DFT results

With PBEsol ΔSCF on r²SCAN+rVV10 geometries, we obtain for a C atom (in C5HF6O2; bonded to O and 2 C; one of 2 alike) of reacted hexafluoroacetylacetone (enol) (split into C5HF6O2 (on Si) and H (on O)) on dried a-SiO2 slab with a free OH coverage of 1.4 nm⁻² and strained Si exposed at the surface (θ = 0.69 nm⁻²) (remark: not checked against measurements; one small patch, and a learned potential made the glass; the surface is metastable, as it has a lower form; other products may be lower) a core-level C 1s binding-energy shift (relative to C bonded to O and 2 C in gaseous Hhfac, 1.31, 1.36 and 1.52 Å from its heavy neighbours) of -0.62 eV.